Simulation summary

Crystal	Space group	System	Theory	Remark	Hole mass (harmonic mean over directions) [m_e]	observed
In₂Sc₂YN₅	Imm2, orthorhombic	+2% (001) biaxial strain, out-of-plane dimension fixed	r2SCAN	doubtful	0.369	-
zinc-blende AlP	F-43m	-	PBEsol	-	0.343	-
TiO2-II	Pbcn	+1% uniaxial strain along [010]	vdW-DF-cx	-	1.105	unstrained TiO2 (anatase, I41/amd): hole mass 0.8 m_e (298 K)
Al₂AsSb	P3m1, trigonal	-	PBEsol	doubtful: the gap is so narrow that the bands may be inverted	0.221	-